DFT results

wurtzite CoO(0001) with 5.7 bridging OH per nm² (a model of native cobalt oxide), reaction O-H* + HfCp(OMe)3 → O-Hf(OMe)3* + CpH (HfCp(OMe)3 = (cyclopentadienyl)trimethoxohafnium), supercell area of 1.40 nm²; optB88-vdW//r2SCAN+rVV10 (remark: not checked against measurements; other bonds change too; this method nearly closes the oxide's gap); reaction energy (from the separated reactants to the adsorbed products) -2.28 eV; reaction energy (from the separated reactants to the separated products) -1.73 eV; desorption energy of the gaseous product 0.55 eV
amorphous TiO2 film surface with an areal OH density of 4.1/nm², reaction C2H3O2* + H2 → AcOH + H* at a full inhibitor layer of acetic acid (bound by AcOH + OH* → C2H3O2* + H2O; 4.1 per nm²), supercell area of 1.46 nm²; optB88-vdW//r2SCAN+rVV10 (remark: r2SCAN+rVV10 missed its lab check on layers' densities and losses; one patch of a glass that a learned potential made); reaction energy (from the separated reactants to the adsorbed products) 1.17 eV; reaction energy (from the separated reactants to the separated products) 2.38 eV; desorption energy of the gaseous product 1.21 eV
dissociation of adsorbed CH into C* and H* on Ru(10-11); rev-vdW-DF2 (remark: not checked against measurements); reaction energy (each species adsorbed separately) -0.12 eV
dissociation of adsorbed SiH3CH3 into adsorbed CH3 and SiH3 on the Si-terminated NbSi2(10-12) surface; rev-vdW-DF2 (remark: not checked against measurements); reaction energy (each species adsorbed separately) -0.40 eV